Within DFT (PBEsol), La3Y3InGa2Ge3 in C2, #5 (+1.5% biaxial strain in the (001) plane) is found to have a DOS near EF (about ±0.4 eV) of 0.766 states/eV per atom, a ΔE vs. the undeformed cell of 5.230 meV/atom and an average in-plane stress (tensile positive) of 2.098 GPa.
BaSrZn2SiAl in P3m1 was studied in r2SCAN meta-GGA (remark: doubtful: the average over energy may be far from the value at the Fermi level itself, and can even change the other way), where its DOS near EF (about ±0.2 eV) equals 0.519 states/eV per atom.